First-principles data

According to LAK on r2SCAN geometries, an In atom (neighbours O at 2.07, 2.13, 2.14, 2.24 and 2.27 Å; nearest metal Ga at 3.02 Å; 7.21 Å from the defect) at an O vacancy holding one H (charge 0; as H on metal; the missing O was bonded to 1 In and 2 Ga; nearest metals Ga at 1.7 Å, In at 2.3 Å, Ga at 2.5 Å, Ga at 3.5 Å and Zn at 3.6 Å) in low-density a-InGaZnO4 model with ρ = 5.53 g·cm⁻³ (remark: a learned potential made the glass; it may ionize in a larger cell; this form is never the stable one in HSE06) has a net s spin on the atom (in its PAW sphere) of 0.005 electrons, a net p spin on the atom (in its PAW sphere) of 0.001 electrons and a net d spin on the atom (in its PAW sphere) of 0.000 electrons.